Computed values

Be12Pd (I4/mmm), point defect Cd_{Pd}, 1/4 substitution by r2SCAN → density of electronic states g(E) within roughly 0.4 eV on either side of the Fermi level 0.194 states/eV per atom
Ti4CoCu3 (I4mm) by GAM → density of electronic states g(E) within roughly 0.4 eV on either side of the Fermi level 0.943 states/eV per atom
V4W3Mn (P4/mmm) by SOGGA11 → density of electronic states g(E) within roughly 0.4 eV on either side of the Fermi level 0.705 states/eV per atom
Hf2ZrNbS8 (P-3m1), point defect P_{S} (site 1 of 4), 1/24 substitution by r2SCAN+D3(BJ) → density of electronic states g(E) within roughly 0.4 eV on either side of the Fermi level 0.278 states/eV per atom
RuRh4Pt7 (P-3m1), point defect Pd_{Rh} (site 1 of 2), 6.25% Pd doping by HSE06 → density of electronic states g(E) within roughly 0.4 eV on either side of the Fermi level 1.112 states/eV per atom
La6GeBi2Te3 (C2/m) by HSE06 → density of electronic states g(E) within roughly 0.4 eV on either side of the Fermi level 0.311 states/eV per atom
In3NAsSb (Cm), neutral point defect V_{N}, 36-site supercell by PBEsol → density of electronic states g(E) within roughly 0.4 eV on either side of the Fermi level 0.198 states/eV per atom
Be7FeCu8 (Fd-3m), long dopant–dopant distance by PBEsol → density of electronic states g(E) within roughly 0.4 eV on either side of the Fermi level 0.393 states/eV per atom, spin polarisation of the electronic states near the Fermi level -33.28 %, total magnetic moment per cell 3.559 Bohr magnetons, largest local magnetic moment (spin contribution) 1.920 Bohr magnetons
Ta2TiC3 (P-3m1), neutral point defect V_{Ta} (site 2 of 2), 48-site supercell by r2SCAN → density of electronic states g(E) within roughly 0.4 eV on either side of the Fermi level 0.249 states/eV per atom
TaRu5 (C2/c), neutral point defect Ta_{Ru} (next to 10 Ru and 2 Ta), 36-site supercell by HSE06 → density of electronic states g(E) within roughly 0.4 eV on either side of the Fermi level 0.745 states/eV per atom
MoP (molybdenum phosphide) (P3m1), point defect As_{Mo}, 1/18 substitution by PBEsol → density of electronic states g(E) within roughly 0.4 eV on either side of the Fermi level 0.407 states/eV per atom
PdCu4Ni2 (P-1) by HISS → density of electronic states g(E) within roughly 0.4 eV on either side of the Fermi level 0.343 states/eV per atom
Ba2AuTe2F2 (P-4m2), neutral point defect V_{F} (site 1 of 2), 28-site supercell by r2SCAN → density of electronic states g(E) within roughly 0.4 eV on either side of the Fermi level 0.418 states/eV per atom
LaPt2Zn2 (I4/mmm) by vdW-DF3-opt1 → density of electronic states g(E) within roughly 0.4 eV on either side of the Fermi level 0.454 states/eV per atom
TaSn2PtSe8 (Pm), neutral point defect V_{Se} (site 2 of 8), 36-site supercell by HSE06+D3(BJ) (remark: doubtful: the average over energy may be far from the value at the Fermi level itself, and can even change the other way) → density of electronic states g(E) within roughly 0.4 eV on either side of the Fermi level 0.148 states/eV per atom
Cr3Si-type Ti3Pt, point defect W_{Pt}, 1/8 substitution by PBEsol → density of electronic states g(E) within roughly 0.4 eV on either side of the Fermi level 1.253 states/eV per atom
Pt2BiTe3 (P-3m1) by r2SCAN-L → density of electronic states g(E) within roughly 0.4 eV on either side of the Fermi level 0.438 states/eV per atom
Ba2IrAgC (P4/mmm), neutral point defect V_{Ba}, 30-site supercell by LDA → density of electronic states g(E) within roughly 0.4 eV on either side of the Fermi level 0.392 states/eV per atom
B20 PdAl, point defect Hf_{Pd}, 1/16 substitution by r2SCAN+SOC → density of electronic states g(E) within roughly 0.4 eV on either side of the Fermi level 0.238 states/eV per atom
MoWB (P4/mbm) by HSE06 → density of electronic states g(E) within roughly 0.4 eV on either side of the Fermi level 0.442 states/eV per atom
Nb3Mo3Al2C4 (P3m1), neutral point defect V_{Al} (next to 6 Al and 6 Mo), 48-site supercell by HSE06 → density of electronic states g(E) within roughly 0.4 eV on either side of the Fermi level 0.347 states/eV per atom
Nb14PtSn (Cmmm) by r2SCAN+rVV10 → density of electronic states g(E) within roughly 0.4 eV on either side of the Fermi level 0.973 states/eV per atom
Mo2Ru4CuAl (R-3m), neutral Ru vacancy (8-fold site), 32-atom cell by PBEsol → density of electronic states g(E) within roughly 0.4 eV on either side of the Fermi level 0.463 states/eV per atom
YZrAs (P4/nmm), point defect P_{As}, 1/8 substitution by HISS → density of electronic states g(E) within roughly 0.4 eV on either side of the Fermi level 0.580 states/eV per atom